{"formula": "single Ir atom on suspended h-BN monolayer with a tetravacancy centred on one N whose 6 edge atoms are each terminated by one H", "xc": "r2SCAN+rVV10", "remark": "not checked against measurements", "permeation barrier across the sheet, referenced to the landing site [eV]": 0.85}